[PBEsol+DMFT] HfNbPtS6 (P3m1): max. long-lived d moment (PM state) = 0.229 Bohr magnetons, largest instantaneous d-shell magnetic moment = 1.682 Bohr magnetons, QP mass enhancement = 1.163
[PBEsol+DMFT] RuFeCu4 (Pmmm): max. long-lived d moment (PM state) = 2.390 Bohr magnetons, largest instantaneous d-shell magnetic moment = 2.607 Bohr magnetons
[PBEsol+DMFT] Mg2 Ni9 Sc1 (R-3m), (0001) plane strained biaxially by -1%: max. long-lived d moment (PM state) = 0.153 Bohr magnetons, largest instantaneous d-shell magnetic moment = 0.996 Bohr magnetons, QP mass enhancement = 1.705
[PBEsol+DMFT] Nb4CuTe8 (F-43m): max. long-lived d moment (PM state) = 0.291 Bohr magnetons, largest instantaneous d-shell magnetic moment = 1.783 Bohr magnetons, QP mass enhancement = 1.173